When an unsupported 8-cation-layer (101) slab cleaved from ferroelectric o-ZrO2 (Pca21) (c as the polar axis, biaxial strain of -1.5%, no adsorbates, positive and negative faces defined by the unrelaxed slab's polarization) is calculated with r²SCAN+rVV10 (remark: not checked against measurements; the film left that phase as it relaxed, and what it became depends on the search), the average bond length of 2-fold coordinated O at the negative polar surface is 2.05 Å, the ⟨q_Bader⟩ of O bound to 2 cations at the P− face is -1.27 e, the average bond length of 3-fold coordinated O at the negative polar surface is 2.12 Å and the ⟨q_Bader⟩ of O bound to 3 cations at the P− face is -1.31 e.
When a free-standing (100) slab of tetragonal (P42/nmc) HfO2 with 8 cation layers (indices based on a 3.6 × 3.6 × 5.2 Å unit cell, 1×2 in-plane supercell, no adsorbates) is calculated with r²SCAN+rVV10 (remark: not checked against measurements; it may have no barrier to the lower form; only metastable), the mean bond length of oxygen with 2 cation neighbours on the face of lower vacuum level E_vac is 2.04 Å, the average Bader charge of 2-fold cation-coordinated oxygen at the lower-vacuum-level surface is -1.26 e, the mean bond length of oxygen with 3 cation neighbours on the face of lower vacuum level E_vac is 2.15 Å and the average Bader charge of 3-fold cation-coordinated oxygen at the lower-vacuum-level surface is -1.31 e.
When a free-standing (100) film of 6 cation layers cut from polar orthorhombic (Pca21) Hf0.5Zr0.5O2 (polar axis c, Hf and Zr in alternate planes, in-plane lattice relaxed, with areas as cut, bare, faces named by its polarization as cut) is calculated with r²SCAN+rVV10 (remark: not checked against measurements; the film left that phase as it relaxed, and what it became depends on the search), the average bond length of 2-fold coordinated O at the negative polar surface is 1.98 Å, the ⟨q_Bader⟩ of O bound to 2 cations at the P− face is -1.24 e, the average bond length of 4-fold coordinated O at the negative polar surface is 2.21 Å and the ⟨q_Bader⟩ of O bound to 4 cations at the P− face is -1.37 e.